First-principles data

niobium diboride (P6/mmm), ruthenium dopant on a niobium site (Ru_Nb) by optB86b-vdW on r2SCAN geometries (remark: not checked against measurements) → Ru impurity formation energy, referenced to bulk Ru and bulk Nb 2.48 eV
Co (P63/mmc), cleavage through a sheet of Al on Co sites in the (0001) plane, 4.78 Al per nm² or 1 per 4 primitive cells of the plane, neutral cell, cut between atomic planes 1.98 Å apart by r2SCAN on rescaled PBEsol geometries (remark: the same calculation in PBEsol missed its lab check) → change in relaxed work of separation per Al atom (bulk-to-surface segregation energy, negative if embrittling) -0.60 eV, relative change in relaxed work of separation with respect to the pure crystal -10.3 %
hydroxylated (0001) surface of α-quartz SiO₂ (geminal silanols, 9.7 OH/nm²), ordered monolayer of the silanetriol C11H26O4Si (O-H* + R-Si(OH)3 → O-Si(OH)2R* + H2O, R = 11-hydroxyundecyl), packing density 3.25 molecules/nm², 2 per supercell by rev-vdW-DF2 (remark: not checked against measurements; the silanes aren't cross-linked; includes a rearrangement of the surface) → energy of reaction per attached molecule starting from the unfunctionalised substrate and the gas (negative if downhill) -1.26 eV, SAM formation energy per area vs the unfunctionalized surface and gas-phase precursor (favorable when negative) -4.1 eV/nm²
gaseous TiCl2(NEtMe), name: dichloro(ethylmethylamido)titanium by ωB97X-D3(BJ) → zero-point vibrational energy (ZPVE) 3.092 eV